DFT results

We ran r²SCAN+rVV10 on cubic Au1 Bi2 [Pa-3, cubic] and found that its bulk modulus B0 is 75 GPa.
When CaCO3 (calcite, R-3c) is measured, the bulk modulus is 73.2 GPa. When vaterite CaCO3 [C2/c] is calculated with r2SCAN, the bulk modulus B0 is 72 GPa.
When trigonal C1 Fe1 Ga1 V1 [P-3m1, trigonal] is calculated with r2SCAN, the bulk modulus B0 is 183 GPa.
When tetragonal Ag2 F11 Sr1 [I4/mcm, tetragonal] is calculated with r2SCAN, the bulk modulus B0 is 46 GPa.
When Mg2GaGe [P21/m] is calculated with r2SCAN, the bulk modulus B0 is 58 GPa.
When orthorhombic Au1 Sr2 Zn1 [Amm2, orthorhombic] is calculated with r2SCAN, the bulk modulus B0 is 33 GPa.
We ran r2SCAN on tetragonal Fe3 Nb1 V2 [P4/mmm, tetragonal] and found that its bulk modulus B0 is 131 GPa.
We ran r2SCAN on Pd2Pt5Al [I4/mmm] and found that its bulk modulus B0 is 234 GPa.